* monoclinic HfO2 in P21/c, In on Hf's site next to interstitial Li, charge +1, spin 1/2, about C1 symmetry, nucleus: Hf with 7 O at 2.07 to 2.19 Å, 2.16 Å from the atom with the most spin: r²SCAN on HSE06 geometries net unpaired spin inside the atomic Voronoi polyhedron -0.015 electrons
* 4H-carborundum, pair made of carbon-site boron and carbon-site phosphorus (B$_\text{C}$–P$_\text{C}$), 4H polytype, charge +1, spin 1/2, on the quasi-cubic site of C and the quasi-cubic site of C, about C1 symmetry, nucleus: Si with 2 C at 1.84 to 1.85 Å, 1 B at 1.93 Å and 1 P at 2.17 Å, 1.93 Å from the atom with the most spin: r²SCAN on HSE06 geometries net unpaired spin inside the atomic Voronoi polyhedron 0.040 electrons
* cubic diamond (carbon), pair made of aluminum on a lattice site and tin on a lattice site (Al$_\text{C}$–Sn$_\text{C}$), charge 0, spin 1/2, about Cs symmetry, nucleus: C with 2 C at 1.45 Å, 1 Al at 1.76 Å and 1 Sn at 2.13 Å, with the most spin: r²SCAN on HSE06 geometries net unpaired spin inside the atomic Voronoi polyhedron 0.389 electrons
* HfSiO4 in I41/amd, F on O's site next to Ti on Hf's site, charge -1, spin 1, about Cs symmetry, nucleus: F with 1 Si at 1.65 Å and 1 Hf at 2.24 Å, part of the defect, 2.75 Å from the atom with the most spin: HSE06 net unpaired spin inside the atomic Voronoi polyhedron 0.034 electrons, s-projected spin magnetization within the atom's PAW sphere 0.003 electrons, N$_p$↑ − N$_p$↓ in the atom's PAW sphere 0.006 electrons
* anatase titanium(IV) oxide in I4$_1$/amd, tetragonal, pair made of oxygen-site fluorine and titanium-site magnesium (F$_\text{O}$–Mg$_\text{Ti}$), charge 0, spin 1/2, about C2v symmetry, nucleus: F with 1 Mg at 2.08 Å and 2 Ti at 2.08 Å, part of the defect, 4.25 Å from the atom with the most spin: r²SCAN on HSE06 geometries (remark: this charge is never the stable one) net unpaired spin inside the atomic Voronoi polyhedron 0.000 electrons
* diamond cubic elemental silicon in Fd-3m, cubic, tellurium–vacancy pair (Te$_\text{Si}$–V$_\text{Si}$), charge 0, spin 1, about C3v symmetry, nucleus: Si with 4 Si at 2.36 Å, 3.95 Å from the atom with the most spin, mean of 3 alike: r²SCAN on HSE06 geometries (remark: the ground state is unsure) net unpaired spin inside the atomic Voronoi polyhedron 0.022 electrons
* rutile germanium(IV) oxide, germanium-site vanadium, charge -1, spin 1, about D2h symmetry, nucleus: O with 2 Ge at 1.84 to 1.85 Å and 1 V at 1.97 Å, 1.97 Å from the atom with the most spin, mean of 4 alike: r²SCAN on HSE06 geometries net unpaired spin inside the atomic Voronoi polyhedron 0.028 electrons
* diamond-cubic germanium, interstitial titanium (Ti$_\text{i}$), at the measured lattice, charge +2, spin 1, about C3v symmetry, nucleus: Ge with 4 Ge at 2.45 to 2.57 Å and 1 Ti at 2.83 Å, 2.83 Å from the atom with the most spin, mean of 3 alike: PBEsol on HSE06 geometries net unpaired spin inside the atomic Voronoi polyhedron 0.050 electrons
* rutile tin(IV) oxide in P4$_2$/mnm, tetragonal, oxygen-site carbon (C$_\text{O}$), charge +3, spin 1/2, about C1 symmetry, nucleus: Sn with 4 O at 1.96 to 2.12 Å and 1 C at 2.18 Å, 2.18 Å from the atom with the most spin: DD-PBE0 on HSE06 geometries (remark: this charge is never the stable one; a lower, rearranged state exists) net unpaired spin inside the atomic Voronoi polyhedron 0.068 electrons
* zinc-blende GaAs in F-43m, As on Ga's site next to Ga on As's site, charge +1, spin 1/2, about Cs symmetry, nucleus: As with 4 Ga at 2.45 to 2.46 Å, 8.0 Å from the atom with the most spin, mean of 2 alike: PBEsol on HSE06 geometries (remark: probably depends on the cell's size; sensitive to the k-mesh) net unpaired spin inside the atomic Voronoi polyhedron 0.024 electrons
* cubic Y2O3 in Ia-3, F on O's site next to Zr on Y's site, charge -1, spin 1/2, on the Y site with 6 O at a mean 2.28 Å, about C1 symmetry, nucleus: Y with 6 O at 2.24 to 2.39 Å, 3.77 Å from the atom with the most spin: HSE06 net unpaired spin inside the atomic Voronoi polyhedron 0.145 electrons, s-projected spin magnetization within the atom's PAW sphere 0.006 electrons, N$_p$↑ − N$_p$↓ in the atom's PAW sphere 0.022 electrons, integrated d spin density inside the atomic PAW sphere 0.067 electrons, f-electron spin density integrated over the atomic PAW sphere 0.004 electrons
* monoclinic zirconium(IV) oxide, pair made of zirconium-site yttrium and an oxygen-site vacancy (Y$_\text{Zr}$–V$_\text{O}$), charge 0, spin 1/2, on the O site with 3 Zr at a mean 2.09 Å, about C1 symmetry, nucleus: Zr with 6 O at 2.05 to 2.27 Å, 3.49 Å from the atom with the most spin: HSE06 net unpaired spin inside the atomic Voronoi polyhedron 0.226 electrons, s-projected spin magnetization within the atom's PAW sphere 0.018 electrons, N$_p$↑ − N$_p$↓ in the atom's PAW sphere 0.006 electrons, integrated d spin density inside the atomic PAW sphere 0.090 electrons, f-electron spin density integrated over the atomic PAW sphere 0.001 electrons
* indium gallium zinc oxide in P2/m, monoclinic, pair made of oxygen-site nitrogen and oxygen-site nitrogen (N$_\text{O}$–N$_\text{O}$), Ga and Zn ordered in rows, charge +1, spin 1/2, on the O site with 2 Ga and 2 Zn at a mean 1.99 Å and the O site with 2 Ga and 2 Zn at a mean 1.99 Å, about C2h symmetry, nucleus: O with 2 Ga at 1.88 to 2.16 Å and 2 Zn at 1.97 to 1.99 Å, 3.32 Å from the atom with the most spin, mean of 4 alike: r²SCAN on HSE06 geometries net unpaired spin inside the atomic Voronoi polyhedron 0.009 electrons
* zirconium(IV) silicate in I4$_1$/amd, tetragonal, pair made of zirconium-site lanthanum and zirconium-site yttrium (La$_\text{Zr}$–Y$_\text{Zr}$), charge 0, spin 1, about C1 symmetry, nucleus: La with 8 O at 2.30 to 2.48 Å, part of the defect, 4.85 Å from the atom with the most spin: HSE06 (remark: the defect's images may have set the spin's place) net unpaired spin inside the atomic Voronoi polyhedron 0.015 electrons, s-projected spin magnetization within the atom's PAW sphere 0.002 electrons, N$_p$↑ − N$_p$↓ in the atom's PAW sphere 0.016 electrons, integrated d spin density inside the atomic PAW sphere -0.003 electrons, f-electron spin density integrated over the atomic PAW sphere 0.001 electrons
* ordered Hf$_{0.5}$Zr$_{0.5}$O$_2$ in Pc, monoclinic, hafnium-site tantalum (Ta$_\text{Hf}$), polar orthorhombic phase, Hf and Zr in alternate (001) planes, charge -1, spin 1, about C1 symmetry, nucleus: Ta with 7 O at 2.11 to 2.30 Å, part of the defect and with the most spin: DD-PBE0 on HSE06 geometries net unpaired spin inside the atomic Voronoi polyhedron 1.240 electrons
* wurtzite aluminium nitride in P6$_3$mc, hexagonal, pair made of aluminum-site yttrium and the nitrogen self-interstitial (Y$_\text{Al}$–N$_\text{i}$), charge +2, spin 1/2, about C1 symmetry, nucleus: Y with 6 N at 2.11 to 3.10 Å, part of the defect, 2.35 Å from the atom with the most spin: r²SCAN on HSE06 geometries net unpaired spin inside the atomic Voronoi polyhedron 0.009 electrons
* disilicon dinitride oxide in Cmc2$_1$, orthorhombic, pair made of nitrogen-site carbon and silicon-site phosphorus (C$_\text{N}$–P$_\text{Si}$), charge -1, spin 1/2, about C1 symmetry, nucleus: Si with 1 O at 1.63 Å and 3 N at 1.71 to 1.74 Å, 3.0 Å from the atom with the most spin: HSE06 (remark: this charge is never the stable one) net unpaired spin inside the atomic Voronoi polyhedron 0.012 electrons, s-projected spin magnetization within the atom's PAW sphere 0.003 electrons, N$_p$↑ − N$_p$↓ in the atom's PAW sphere 0.005 electrons, integrated d spin density inside the atomic PAW sphere 0.001 electrons
* zinc-blende GaP in F-43m, Au on Ga's site, charge +1, spin 3/2, about Td symmetry, nucleus: P with 4 Ga at 2.36 to 2.37 Å, 5.95 Å from the atom with the most spin, mean of 12 alike: PBEsol on HSE06 geometries (remark: the ground state is unsure; a mean over unlike nuclei or directions; not a gapped ground state in this method) net unpaired spin inside the atomic Voronoi polyhedron 0.039 electrons
* h-BN in P63/mmc, B on N's site next to a vacancy of N, at the measured lattice, charge 0, spin 1/2, about Cs symmetry, nucleus: B with 1 N at 1.49 Å and 1 B at 1.63 Å, 1.63 Å from the atom with the most spin: r²SCAN on HSE06 geometries net unpaired spin inside the atomic Voronoi polyhedron 0.224 electrons
* hexagonal lanthanum sesquioxide in P-3m1, trigonal, lanthanum-site antimony (Sb$_\text{La}$), charge +1, spin 1/2, about C3v symmetry, nucleus: La with 7 O at 2.38 to 2.78 Å, 5.3 Å from the atom with the most spin, mean of 3 alike: PBEsol on HSE06 geometries (remark: this charge is never the stable one) net unpaired spin inside the atomic Voronoi polyhedron 0.001 electrons
* wurtzite GaN in P63mc, Mn on Ga's site next to P on N's site, charge 0, spin 2, about C3v symmetry, nucleus: Mn with 3 N at 1.99 Å and 1 P at 2.24 Å, part of the defect and with the most spin: HSE06 net unpaired spin inside the atomic Voronoi polyhedron 3.924 electrons, s-projected spin magnetization within the atom's PAW sphere 0.028 electrons, N$_p$↑ − N$_p$↓ in the atom's PAW sphere 0.055 electrons, integrated d spin density inside the atomic PAW sphere 3.740 electrons
* α-aluminum(III) oxide in R-3c, rhombohedral, aluminum-site silver (Ag$_\text{Al}$), charge -1, spin 1/2, about C1 symmetry, nucleus: Ag with 6 O at 2.02 to 2.31 Å, part of the defect and with the most spin: r²SCAN on HSE06 geometries net unpaired spin inside the atomic Voronoi polyhedron 0.495 electrons
* beta-trisilicon tetranitride, pair made of silicon-site carbon and silicon-site titanium (C$_\text{Si}$–Ti$_\text{Si}$), charge +1, spin 1/2, about C1 symmetry, nucleus: Si with 4 N at 1.72 to 1.73 Å, 1.72 Å from the atom with the most spin, the higher in isotropic coupling's size of 2 such: r²SCAN on HSE06 geometries net unpaired spin inside the atomic Voronoi polyhedron 0.004 electrons
* ZB indium monophosphide, pair made of phosphorus-site oxygen and an indium-site vacancy (O$_\text{P}$–V$_\text{In}$), charge -1, spin 1/2, about Cs symmetry, nucleus: P with 3 In at 2.55 Å, with the most spin: r²SCAN on HSE06 geometries net unpaired spin inside the atomic Voronoi polyhedron 0.708 electrons